* rock-salt MgO supercell with 6 of its 16 Mg atoms replaced by Be, one quasi-random cell, stress-free, space group P1, pseudocubic axes a ≤ b ≤ c, single domain at 0 K and fixed strain: GGA-PBEsol (remark: the same calculation in r2SCAN+rVV10 missed its lab check; the rock-salt cell is probably only metastable; the rock-salt cell is far from its ideal form; r2SCAN+rVV10 misses the rise in permittivity seen in real (Be,Mg)O films) average static dielectric constant 9.86, zero-frequency relative permittivity along a 7.76, total (electronic + ionic) dielectric constant along b 12.2, c-axis static dielectric constant 9.58
* Al2O3, recoiling O atom, corundum structure, bonded to 4 Al, 190-atom cell at 0 K, kicked about 3° off the line of one of its bonds, away from that neighbour, 45° from pointing at a bonded neighbour, 60° from the c axis, on a line that passes 1.0 Å from the O atom 4.5 Å ahead, one trajectory after a recoil of 35.7 eV: r2SCAN molecular dynamics distance of the primary knock-on atom (PKA) from its initial position at 28.14 fs 3.84 Å, distance of the primary knock-on atom (PKA) from its initial position at 41.01 fs 4.79 Å, distance of the primary knock-on atom (PKA) from its initial position at 62.95 fs 4.98 Å, distance of the primary knock-on atom (PKA) from its initial position at 92.64 fs 4.89 Å, distance of the primary knock-on atom (PKA) from its initial position at 140.79 fs 4.90 Å, distance of the primary knock-on atom (PKA) from its initial position at 208.53 fs 5.14 Å
* orthorhombic HfZrO$_{4}$ (hafnium zirconate) [Cmmm], Zn dopant on a Zr site: r2SCAN with HSE06 band edges (remark: the host's gap may be too narrow; the carriers probably lie mostly on the host's atoms) transition level ε(+3/+2) measured from the VBM 0.71 eV, transition level ε(+3/+2) measured down from the CBM 4.59 eV
* monoclinic HfO$_{2}$(-111) hydroxylated to 2.3 bridged and 2.3 terminal OH groups/nm², O atom (bonded to C, and to Hf of the surface; O-C 1.18 Å, O-surface Hf 2.43 Å) of intact adsorbed CoCp(CO)2, coverage 0.76 per nm²: r2SCAN ΔSCF on r2SCAN+rVV10 geometries (remark: not checked against measurements; a bond of the surface opens) initial-state part of the O 1s shift (relative to O bonded to C in gaseous CoCp(CO)2) 0.40 eV
* HfSiO$_{4}$-covered Si(001), O atom (bonded to 3 Hf at 2.05 to 2.22 Å; 7.6 Å into the amorphous HfSiO4 from the interface) in a stack: HSE (remark: one small model of the interface) IAO atomic charge of oxygen in the electronic ground state -0.81 e
* wurtzite gallium mononitride, complex of F in an interstitial position and a F dopant on a N site, charge +1, atom: F with 2 Ga at 1.85 to 1.91 Å and 1 F at 2.13 Å, part of the defect: r²SCAN QTAIM atomic charge of F in the ground state -0.80 e
* breaking of the germanium–silicon bond of GeH$_{2}$(SiH$_{3}$)-SiH$_{3}$, a cluster mimicking SiGe, by the F⁻ anion with the NH$_{4}$⁺ cation in water, 3 further explicit waters, etchant at 1 mol/L, its parts already together, direct path with no adduct: ωB97M-V/SMD//B3LYP-D4 (remark: this method missed its lab check; ωB97M-V's barriers for Ge and SiGe are far above those from measured etch rates) gas-phase electronic energy term in the Gibbs free energy barrier ΔG‡ at 25 °C 142.3 kJ/mol, continuum solvation term of the activation Gibbs energy ΔG‡ at 25 °C -17.2 kJ/mol, ΔZPE term of the free-energy barrier ΔG‡ at 25 °C -7.8 kJ/mol, thermal enthalpy part of the Gibbs energy barrier at 25 °C 1.1 kJ/mol, entropic component of the activation free energy (−TΔS, 25 °C) 50.4 kJ/mol
* clean (110) surface of tungsten, reaction Ru(tmm)(CO)3 → Ru(CO)3* + tmm* (Ru(tmm)(CO)3 = tricarbonyl(trimethylenemethane)ruthenium), 1.13 nm² cell: rev-vdW-DF2//r2SCAN+rVV10 (remark: not checked against measurements) E(adsorbed products) − E(separated reactants), with the surface annealed -5.56 eV
* rhombohedral Pb$_{2}$ZrTiO$_{6}$ (lead zirconate titanate 50/50) [R3m], Mo dopant on a Ti site: r2SCAN with HSE06 band edges (remark: less sure for a partly filled d or f shell; the host's gap is unsure) transition level ε(+2/+1) measured from the VBM 2.35 eV, transition level ε(+2/+1) measured down from the CBM 1.52 eV
* N on O's site in amorphous InGaZnO4 of low density (5.24 g/cm³), at an O site originally bonded to Zn at 2.02 Å, Zn at 2.04 Å, In at 2.22 Å, In at 2.23 Å: DD-PBE0 (remark: a learned potential made the glass; not checked against measurements, and a related check on crystals missed; one site in one model; includes a lasting rearrangement of the glass) transition level ε(+1/-1) measured down from the CBM 1.65 eV, transition level ε(+1/-1) measured from the VBM 2.26 eV
* neutral Ti atom interacting with a neutral V atom in vacuum, lowest electronic state found, spin-unrestricted: scalar-relativistic r2SCAN N$_{α}$ − N$_{β}$ at R = 1.1 Å 1, N$_{α}$ − N$_{β}$ at R = 1.2 Å 1, N$_{α}$ − N$_{β}$ at R = 1.3 Å 1, N$_{α}$ − N$_{β}$ at R = 1.5 Å 3, N$_{α}$ − N$_{β}$ at R = 1.6 Å 3, N$_{α}$ − N$_{β}$ at R = 1.8 Å 3
* amorphous InGaZnO_x (In/Ga/Zn molar ratio 3/1/1), O atom (bonded to 2 In and 2 Ga at 1.91 to 2.19 Å), defect-free, quenched sample 1: HSE06 on r2SCAN geometries (remark: such values missed their lab check; a learned potential made the glass) oxygen-17 quadrupolar coupling C_Q -2.31 MHz
* adsorbed H$_{2}$Se on clean NiAl(110), coverage 1.08 per nm², intact: r2SCAN+rVV10 (remark: at best metastable, as a reacted form is lower in r2SCAN+rVV10) E$_{def}$,surf 0.20 eV, ΔE$_{def}$ of the adsorbate 0.01 eV, adsorbate-surface interaction energy E$_{int}$ at the adsorbed geometry -0.71 eV, nonlocal dispersion contribution to the adsorption energy -0.20 eV, change in vibrational zero-point energy (ZPE) due to adsorption 0.06 eV, highest adsorbate harmonic frequency 2290 cm⁻¹
* fluorinated anatase TiO2(101), with 10.3 F per nm², reaction Ti(hfac)* + F* + Hhfac(g) → Ti(hfac)2* + HF(g) at a top Ti atom (originally bonded to 4 O and 2 F), 1.16 nm² cell: HSE06-D3(BJ)//r2SCAN+rVV10 (remark: not checked against measurements; a state may be metastable; crowded by its periodic images) reaction energy ΔE for taking up the ligand 1.11 eV
* SiF$_{3}$CH$_{3}$_ads → SiF$_{2}$CH$_{3}$_ads + F_ads on silicon-terminated CoSi$_{2}$(111): r2SCAN+rVV10//rev-vdW-DF2 (remark: the same calculation in rev-vdW-DF2 missed its lab check) barrier height from the adsorbed reactant to the transition state 1.12 eV, transition-state energy referenced to the vapor-phase reactant 0.82 eV
* hexagonal LaPd$_{2}$Ga$_{3}$ [P6/mmm], r2SCAN structure: PBEsol + Boltzmann transport with a constant mean free path (remark: the same calculation in r2SCAN missed its lab check) apparent carrier concentration from the magnitude of the mean Hall coefficient at 295 K 5.47 ×10²² cm⁻³, Hall mobility per nm of mean free path at 295 K 0.936 cm² V⁻¹ s⁻¹